Computed values

| compound | symmetry | method | formation energy per atom [eV per atom] |
|---|---|---|---|
| I6 Li3 Sm1 | #12 | r2SCAN+rVV10 | -1.46 |